Calculated properties

Task: estimate the r2SCAN result for rhombohedral GdCo3 in R-3m.
Answer: PDOS(EF) of gadolinium 5d orbitals per eV per atom of Gd 0.33, PDOS(EF) of gadolinium 4f orbitals per eV per atom of Gd 0.021 and PDOS(EF) of cobalt 3d orbitals per eV per atom of Co 0.79

Q: What does r2SCAN+rVV10 give for InOCl in Pmmn?
A: The linear pressure coefficient of Eg is 10.8 meV/GPa, the computed slope of Eg versus the natural logarithm of volume is -0.27 eV, the computed dE_g^dir/d ln V is -0.55 eV and the bulk modulus (K) is 25.4 GPa.

Q: What does r2SCAN+rVV10 give for SrPb2SnBr8 in P2/m?
A: The tin electric field gradient (Vzz) is -1.64 ×10²¹ V/m² and the η of the EFG at Sn is 0.64.

Q: What does r2SCAN+rVV10 shifted to the HSE06 gap give for monoclinic K2Tl2CdCl6 in C2/m?
A: The refractive index in the long-wavelength limit is 1.80, the electronic contribution to the dielectric constant is 3.23, the RI at 589 nm is 1.84, the birefringence Δn at long wavelengths is 0.032, the Δn(589 nm) is 0.038 and the νd is 26.

Q: What does r2SCAN give for cubic PdAu7 in Fm-3m?
A: The mean Pd Bader volume is 15.6 Å^3 and the mean Au Bader volume is 17.4 Å^3.

Task: estimate the r2SCAN+rVV10 result for CrSeBr in Pmmn.
Answer: mean Bader effective charge QB of Cr 1.33 e, mean Bader effective charge QB of Se -0.79 e and mean Bader effective charge QB of Br -0.54 e

Q: What does r2SCAN+U give for rhombohedral Fe3Cm(BO3)4 in R32?
A: The hole eff. mass (ab plane) is 4.2 m_e and the hole effective mass along [001] is 4.8 m_e.

Q: What does HSE06 give for orthorhombic RbGe2Br5 in Cmcm?
A: The computed minimum direct band gap is 2.22 eV and the computed band gap in the presence of spin-orbit coupling is 2.15 eV.